Calculated properties

Calculations on HfCp2Cl2 adsorbed on amorphous SiO2 with 2.1 OSiMe3 and 2.1 OH per nm² (intact molecule, surface coverage 0.69 nm^-2) with HSE06-D3//r2SCAN+rVV10 (remark: not checked against measurements; one small patch, and a learned potential made the glass; the surface is metastable, as it has a lower form) yield an E_ads (negative for stable adsorption) of -1.09 eV.

With r²SCAN, we obtain for an added nitrogen atom in amorphous Ta36Si14N50 (in one cell, at the most stable site, with nearby atoms Si 1.74, Si 1.79, Ta 2.16, Ta 2.18 Å away, without zero-point energy) (remark: not checked against measurements; a cell of the glass isn't fully settled; a learned potential made the glass) a solution energy Es per dissolved atom at the energetically preferred site, from N2 gas of -1.97 eV.

Calculations on a free-standing (101) slab of tetragonal (P42/nmc) HfO2 with 6 cation layers (indexed on a 3.6 × 3.6 × 5.2 Å cell, bare, doped with 1 Ce for Hf per 45 Å² cell, dopants in the outermost cation layer) with r2SCAN+rVV10 (remark: not checked against measurements; the doped film is only metastable) yield a solution energy (taking up fluorite CeO2 and giving off monoclinic HfO2) of -0.811 eV per Ce and a doping-induced change in the vacuum level difference (dopant-side surface minus opposite surface) of -0.43 eV.

With r²SCAN, we obtain for Lu-substituted wurtzite AlN (16.7% cation-site substitution) ((0001)-oriented film at -3% biaxial strain, single Al40Lu8N48 special quasirandom structure) (remark: the same calculation in r2SCAN+rVV10 missed its lab check) an ε∞ perpendicular to c of 4.60 and an ε∞ parallel to c of 4.80.

Calculations on an isolated 1.81 nm thick (111) slab of tantalum in No. 229 (19-monolayer film, J ∥ [10-1], 300 K) with PBEsol + non-self-consistent spin-orbit coupling on rescaled r2SCAN geometries (remark: not checked against measurements; functionals differ widely on its moments) yield a ballistic conductance per width G/W at -0.2 eV relative to the Fermi level of 16.6 G₀/nm, a ballistic conductance per width G/W at -0.1 eV relative to the Fermi level of 15.8 G₀/nm, a ballistic conductance per width G/W at +0.1 eV relative to the Fermi level of 14.5 G₀/nm and a ballistic conductance per width G/W at +0.2 eV relative to the Fermi level of 14.2 G₀/nm.

Calculations on the aqueous-phase deprotonation [In(C4H5O6)(H2O)5]²⁺ → [In(C4H4O6)(H2O)4]⁺ + H⁺ + H2O (ligand, in any protonation state: L-tartrate) with PBE0-D3(BJ)/SMD//B3LYP-D4 with 12 explicit outer waters (remark: the same calculation in ωB97M-V/SMD missed its lab check; the method's mean absolute error on like measurements is 2.2 log units) yield a −log₁₀ Ka (T = 25 °C) of 1.2.

Calculations on the complex formed by a Si vacancy and H in an interstitial position in 4H-silicon carbide (4H polytype, charge state -1, S = 1, at the hexagonal Si site, approximately C_3v symmetry) with r2SCAN on HSE06 geometries yield a total spin-up minus spin-down population of the C atoms of 1.90 electrons, a total spin-up minus spin-down population of the H atoms of 0.03 electrons and a total spin-up minus spin-down population of the Si atoms of 0.06 electrons.

Calculations on SiOCH3/TaSi2(10-12) (Si-terminated) with rev-vdW-DF2 (remark: this method missed its lab check) yield a formation energy relative to CH4(g), H2O(g), SiH4(g) and H2(g) of -0.38 eV.

Calculations on the WO(CH3)F3* fragmentation step giving WOF3* + CH3* on an W(110) slab with r2SCAN+rVV10//rev-vdW-DF2 (remark: this method puts whole depositions too far uphill) yield a ΔrE for separately adsorbed species of -1.10 eV.

Calculations on the reaction CCHCHCHC* + O* → CCHCCHC* + OH* on Ni(111) with harmonic transition-state theory on rev-vdW-DF2 (remark: this method missed its lab check on barriers; a much lower path may exist) yield a log10 of the forward rate coefficient in s⁻¹ per surface site at 200 °C, for unit coverages of the reactants of -6.5, a log10 of the forward rate coefficient in s⁻¹ per surface site at 300 °C, for unit coverages of the reactants of -3.1, a log10 of the forward rate coefficient in s⁻¹ per surface site at 400 °C, for unit coverages of the reactants of -0.7 and a log10 of the reverse rate constant in s⁻¹ at 300 °C, per site at unit coverages of 4.3.

Calculations on CH3NH2/NbSi2(10-12) (Si-terminated) with detailed balance with unit sticking on optB88-vdW//rev-vdW-DF2 (remark: the same calculation in rev-vdW-DF2 missed its lab check on binding energies; the surface itself rearranges) yield a base-10 logarithm of the desorption rate constant in s⁻¹ at 200 °C of 6.5, a base-10 logarithm of the desorption rate constant in s⁻¹ at 300 °C of 8.3 and a base-10 logarithm of the desorption rate constant in s⁻¹ at 400 °C of 9.5.

Calculations on Si(100)-p(2×2) + 1.7 H/nm², adsorbed on the bare buckled-dimer surface (in-plane supercell area: 1.18 nm2) with r2SCAN+rVV10 (remark: this method missed its lab check on level shifts) yield a modification-induced vacuum level shift, measured against the potential deep inside the slab of -0.10 eV.

With r2SCAN-D4//ωB97X-D3(BJ), we obtain for the gas-phase dissociative electron attachment e⁻ + ZrCl3(NH2) → ZrCl2(NH2) + Cl⁻ (remark: not checked against measurements) a 0 K thermochemical threshold energy of 1.41 eV.

Calculations on the splitting of a free RuO2H molecule into neutral Ru(O)H and O fragments with PBE0-D3(BJ)//ωB97X-D3(BJ) (remark: not checked against measurements) yield a BDE(0 K) of 4.89 eV.

Calculations on gaseous Mo(CO)3(CNMe) (name: tricarbonyl(methyl isocyanide)molybdenum) with r2SCAN-D4//ωB97X-D3(BJ) (remark: not checked against measurements) yield an adiabatic ionisation potential (AIP) of 7.42 eV, a vertical electron affinity of 1.00 eV, an AEA of 1.44 eV and a negative-ion vertical detachment energy of 1.92 eV.

With r2SCAN+rVV10, we obtain for monoclinic (P21/c) ZrO2 with La on 6.25% of the cation sites and Nb on 6.25% of the cation sites (clamped to the polar phase's (001) plane at 0% biaxial strain, in its own lowest orientation, one quasi-random Zr28La2Nb2O64 cell) (remark: not checked against measurements) a direction-averaged clamped-strain static permittivity of 21.7, a static ε^S33 in the film frame, long axis along the normal and twofold axis in the plane of 17.7, a ⟨ε∞⟩ of 5.00, an ε_min^S (static, smallest principal value) of 17.3, a middle principal static relative permittivity at fixed strain of 23.5 and a highest principal component of the static clamped-strain permittivity of 24.3.

Calculations on gaseous ReS3 (name: rhenium trisulfide) with r2SCAN-D4//ωB97X-D3(BJ) (remark: not checked against measurements) yield a vertical IE of 9.27 eV, an adiabatic ionisation potential (AIP) of 9.16 eV, a vertical electron affinity of 3.04 eV, an AEA of 3.22 eV and a negative-ion vertical detachment energy of 3.27 eV.

Calculations on Ta at the Σ9 (221)[1-10] symmetric tilt grain boundary in bcc Mo (substituting for Mo, 3.36 solute atoms per nm²) with PBEsol + Landauer transport (remark: the same calculation in r2SCAN missed its lab check on pure metals' clean boundaries; may not be converged) yield a ΔRA relative to the clean boundary of -0.137 fΩ m², an AR of 0.709 fΩ m², a mean electron reflectivity of 46.8 % and an area-normalised Landauer conductance, G/A of 0.6595 ×10¹⁵ S/m².

With rev-vdW-DF2, we obtain for the carbon-depositing step CCN* → CN* + C* on mixed aluminum/iridium-terminated IrAl(110) (remark: not checked against measurements) a ΔrE for separately adsorbed species of 0.03 eV.

With r²SCAN, we obtain for an O atom (bonded to 2 Ga and 1 Zn; 3.39 Å from the defect) at interstitial H (charge -1; as H on metal; nearest metals Zn at 1.6 Å, Zn at 1.8 Å, Zn at 2.8 Å, Zn at 3.2 Å and Ga at 3.3 Å) in amorphous oxide of Ga and Zn in the atomic ratio 1:2 (remark: not checked against measurements; a learned potential made the glass; usually not the lowest form at this charge; includes a lasting rearrangement of the glass; without the cell's charged background, about 0.2 eV higher per unit of positive charge; with the core hole its sign may differ) an O 1s binding energy shift in the initial-state approximation, relative to the O mean in the pristine film of 0.17 eV and an initial-state oxygen 1s core-electron binding energy minus that of the same atom without the defect of -0.36 eV.

With PBEsol ΔSCF on r2SCAN+rVV10 geometries, we obtain for a surface Cu atom (bonded to 9 Cu, and to I of the adsorbate; level with the adsorbate-free surface's top heavy atom; one of 3 alike) beside adsorbed atomic I on bare Cu(111) (coverage 1.14 per nm²) (remark: its lab check passed, but had no case like this) a binding energy of the Cu 2p3/2 photoemission line (zero at the Fermi level, calibrated using one measured line) of 932.70 eV and a Cu 2p3/2 binding energy shift relative to the substrate peak of -0.11 eV.

Calculations on an O atom (neighbours Zn at 1.92 Å (which has 4 O), Zn at 2.08 Å (4 O), In at 2.14 Å (5 O), In at 2.15 Å (5 O); 3.33 Å from the defect) at an O vacancy (charge +2; the missing O was bonded to 3 In and 1 Zn; nearest metals Zn at 2.1 Å, In at 2.2 Å, In at 2.8 Å, In at 2.9 Å and Ga at 3.1 Å) in a-InGaZnO (In:Ga:Zn = 2:1:1) (convolved with a 1 eV broadening function, energies calibrated on the observed peak of ZnO) with LAK with a full core hole on r2SCAN geometries (remark: not checked against measurements; a learned potential made the glass; includes a lasting rearrangement of the glass) yield an O K-edge absorption cross section at the 1st of 4 peaks of 0.84 Mb, an oxygen K-edge photoabsorption cross section at peak 2 of 4 of 0.74 Mb, a σ_peak (O K-edge XAS, peak 3 of 4) of 0.67 Mb and an absolute height of the 4th of 4 oxygen K-edge XAS peaks of 0.38 Mb.

With HSE06+rVV10 on r2SCAN+rVV10 geometries, we obtain for Ni adatom on free-standing single-layer hexagonal BN with a four-atom vacancy (one N plus its three nearest neighbours) and 6 O-substituted rim atoms (remark: the same calculation in r2SCAN+rVV10 missed its lab check) an E_bind at the most favourable binding site, free-atom reference, positive when bound of 0.50 eV, a transition-state energy for penetration relative to the free atom of -0.05 eV, an energy at the global minimum site vs. adatom on the pristine sheet of -0.27 eV and a relative energy of the pass-through transition state (zero: adatom on pristine sheet) of 0.19 eV.

With r²SCAN, we obtain for an O vacancy near the interface of monoclinic HfO2(001) on amorphous SiO2 (3.5 Å into the monoclinic HfO2 from interface 2, at a site bonded to 3 Hf) (remark: one site in one model; a nearby site is lower; a lower state of another sort isn't counted; the same calculation in HSE06 missed its lab check) a U_eff = E(q+1) + E(q−1) − 2E(q) at q = 0 of 1.19 eV.

With one-shot HSE06 on r2SCAN+rVV10 orbitals and geometries, we obtain for an unsupported 8-cation-layer (011) slab cleaved from ferroelectric o-HfO2 (Pca21) (polar axis along c, 1 HCl adsorbed on each surface per 37 Å² cell) (remark: this method missed its lab check; it may have no barrier to the lower form; sensitive to the arrangement of H; only metastable; the k-mesh can miss a band edge) a bulk-based ionization potential (IP) of the positive polar face of 7.97 eV and an ionisation energy from the bulk band edge (polarisation's negative face) of 10.29 eV.

With r²SCAN, we obtain for the In–vacancy pair moving on the B sublattice in zincblende boron nitride (path: the lowest for long-range travel, charge -3) (remark: not checked against measurements) a migration energy ΔEm of 3.43 eV.

Calculations on NbPSe in Immm (r2SCAN structure, axes a < b < c) with LAK yield an average Fermi velocity of 4.26 ×10⁵ m/s.

With ωB97X-D3(BJ), we obtain for the gas-phase ligand exchange Ir(acac)(CO)2 + Zn(C2H5)2 → Ir(C2H5)(CO)2 + Zn(C2H5)(acac) (acac: acetylacetonate) an entropy change of the reaction at 298 K and 1 bar of 7.5 J/(mol K) and a zero-point vibrational energy contribution to the heat of reaction of -4.2 kJ/mol.

Calculations on an O atom (bonded to 1 In, 1 Ga and 1 Zn; 2.65 Å from the defect) at an O vacancy holding one H (charge +1; as H on metal; the missing O was bonded to 2 In and 1 Zn; nearest metals In at 1.9 Å, Zn at 2.3 Å, In at 2.6 Å, Ga at 2.9 Å and Ga at 3.3 Å) in a-InGaZnO (In:Ga:Zn = 3:2:1) with LAK on r2SCAN geometries (remark: such values missed their lab check; a learned potential made the glass; includes a lasting rearrangement of the glass) yield a ¹⁷O quadrupolar coupling constant C_Q of 4.11 MHz.

With PBEsol, we obtain for the perovskite modification of CaTiO3 ((111) film at +2% biaxial strain, space group Pc) (remark: not checked against measurements) an energy of the strained cell relative to the stress-free cell of 34.2 meV per formula unit and a mean of the two in-plane principal stresses (tension taken as positive) of 5.0 GPa.

With transition-state theory on HSE06-D3(BJ)//r2SCAN+rVV10 with a CCSD(T) cluster correction, we obtain for the reaction SiH4(g) → SiH3* + H* (dissociative adsorption) at two bonded surface atoms (bare Ge and bare Ge) on otherwise H-covered Si(110) (1.25 nm² cell) (remark: r2SCAN+rVV10 missed its lab check on barriers) a log k (base 10, s⁻¹) referenced to the adsorbed state, T = 800 °C of 7.9.

Calculations on Ta in an interstitial position in cubic yttria with DD-RSH-CAM (remark: a lower state may be missing; spin-orbit coupling matters here, and is left out; less sure for a partly filled d or f shell; an unsure finite-size correction; the host's gap may be too wide; this method missed its lab check) yield a (+5/+3) defect level above the top of the valence band of 3.93 eV and a (+5/+3) defect level below the bottom of the conduction band of 3.15 eV.